crystal & space group & case & theory & remark & result \\
\hline
gas-phase dissociation Sn(OAc)⁻ (rearranged) → Sn⁻ + OAc & - & - & ωB97M-V//ωB97X-D3(BJ) & not checked against measurements & dissociation energy at 0 K 3.75 eV \\
gas-phase reaction ZrClBr₂⁻ → ZrBr₂ + Cl⁻ & - & - & ωB97M-V//ωB97X-D3(BJ) & not checked against measurements; a ground state's spin is unsure & dissociation energy at 0 K 3.15 eV \\
MoO(OH)I₂(ads) → MoOI₂(ads) + OH(ads) on Mo(110) & - & - & rev-vdW-DF2 & this method puts whole depositions too far uphill & reaction energy with each species adsorbed separately -0.22 eV \\
InGaZnO₄ in a low-density amorphous state at 5.53 g/cm³ & - & Ga atom (bonded to 4 O; 3.86 Å from the defect) at an O vacancy (charge +2; the missing O was bonded to 1 In, 1 Ga and 1 Zn; nearest metals Ga at 1.8 Å, Zn at 1.8 Å, In at 2.2 Å, Zn at 2.8 Å and Zn at 3.3 Å) & r2SCAN meta-GGA & not checked against measurements; a learned potential made the glass; without the cell's charged background, about 0.2 eV higher per unit of positive charge; with the core hole its sign may differ & initial-state Ga 1s core-level shift (CLS) from the mean Ga binding energy in the defect-free film 0.07 eV; initial-state ΔBE(Ga 1s) vs. the same atom without the defect 0.07 eV \\
m-HfO₂ & - & interstitial Co (Coᵢ), charge 0, spin 1/2, about C1 symmetry, nucleus: Hf with 7 O at 2.06 to 2.28 Å and 1 Co at 2.71 Å, 2.71 Å from the atom with the most spin & r2SCAN on HSE06 geometries & - & spin density integrated over the atom's Voronoi cell -0.063 electrons \\
hydrogenated amorphous silicon carbonitride (SiCN:H) with 39% H (modelled as Si36N22C28H54) & - & one He atom, at one cell's lowest site, centred 2.68 Å from the nearest atom of the undisturbed glass, closest contact He to H 2.68 Å & r2SCAN+rVV10 & not checked against measurements; the glass is a bond-switching model & binding energy of the dissolved species in the host (free gas as zero, negative if bound) -0.03 eV; ΔZPE of dissolution 0.01 eV \\
gaseous CHF2OCH3 & - & name: difluoromethyl methyl ether & ωB97X-D3(BJ) & - & bond distance d(C–H) 1.091 Å; shortest C–O bond distance 1.348 Å; max. C-O bond distance 1.434 Å; bond distance d(C–F) 1.365 Å \\
BH-covered Ru(0001) & - & simulation cell of 1.02 nm² in the surface plane & r2SCAN+rVV10//rev-vdW-DF2 & - & mean formation energy per adsorbate at 21.6 per nm², against BH₃(g) and H₂(g) -1.61 eV; mean formation energy per adsorbate at 23.6 per nm², against BH₃(g) and H₂(g) -1.51 eV \\
Cu(C₂H₃O₃)(H₂O)₄⁺ (aq) & - & octahedral, doublet, ligand bound by 1 alcohol OH and 1 carboxyl O, protonated at coordinated alcohol O; ligand, in any protonation state: glycolate & ωB97M-V/SMD//B3LYP-D4 with no outer waters & - & highest occupied MO energy -10.310 eV; LUMO eigenvalue (state may have diffuse character) -0.788 eV; solvation energy from a continuum solvent model -426.6 kJ mol⁻¹; dipole moment in the center-of-mass frame 20.72 D \\
O/Rh(100) with 7.0 O atoms nm⁻² adsorbed on the originally clean surface & - & removal of one surface atom as RhO2(g), lateral cell area of 1.15 nm² & r2SCAN+rVV10 & not checked against measurements; an upper bound; its electronic state is in doubt & removal energy of the most easily removed site found, with surface species providing any ligands 6.90 eV \\
surface reaction TiH(NH₂)F_ads → Ti(NH₂)F_ads + H_ads on TiN(100), N/Ti termination & - & - & RPBE//rev-vdW-DF2 & - & activation energy (Ea) relative to the adsorbed reactant state 1.21 eV \\
ZrNi2Si2 & I4/mmm & (111) top surface, current along [1-10], single crystal with fully diffuse surfaces & r2SCAN + a Boltzmann size-effect model & not checked against measurements; its bulk resistivity comes from a calculation that missed its lab check & ρ_film (5 nm, 295 K) 23.9 uOhm cm; ρ_film (10 nm, 295 K) 20.0 uOhm cm; ρ_film (20 nm, 295 K) 17.9 uOhm cm \\
bixbyite In₂O₃ & Ia-3, cubic & Bi dopant on an In site (Bi_In), defect charge 0, In site with CN = 6, host d(In–O) = 2.13–2.23 Å & r2SCAN meta-GGA & such values missed their lab check, which had only other elements & initial-state chemical shift of the In 3d binding energy with respect to the defect-free host, averaged over 6 atoms located 3.4 Å from the center of the defect 0.04 eV; ΔEB(In 3d) w.r.t. perfect bulk (initial-state approx., 1 atom, 3.9 Å from defect center) 0.02 eV; ΔEB(In 3d) w.r.t. perfect bulk (initial-state approx., 1 atom, 5.1 Å from defect center) -0.05 eV \\
gas-phase ion-pair formation e⁻ + SiMe2(OSiMe3)2 → (CH3)3SiOSi(CH3)2OSi(CH2)(CH3)2⁺ (rearranged) + H⁻ + e⁻ & - & parent molecule: octamethyltrisiloxane & ωB97M-V//ωB97X-D3(BJ) & not checked against measurements & minimum energy thermochemically required for the reaction at 0 K 9.30 eV \\
Ir2 cluster adsorbed on monolayer WSe₂ & - & unreacted with the surface & HSE06+D3(BJ)//r2SCAN+rVV10 & the same calculation in r2SCAN+rVV10 missed its lab check; rests on an intact structure that is metastable against reacting with the surface; its magnetic state differs between methods; the flat form isn't level & energy of the heaped or upright form less the flat-lying form -0.06 eV \\
hydroxylated monoclinic ZrO2(-111), with 4.5 bridging OH per nm² & - & N atom (in C6H18N3Zr; bonded to 2 C and Zr) of the adsorbed product of the step O-H* + Zr(NMe2)4 → O-Zr(NMe2)3* + HNMe2, coverage 0.75 per nm² & HSE06 ΔSCF on r2SCAN+rVV10 geometries & its lab check passed, but had no case like this; the product may have lower forms & N 1s binding energy (referenced to the vacuum level of the adsorbate-free surface, calibrated to one measured line) 402.30 eV \\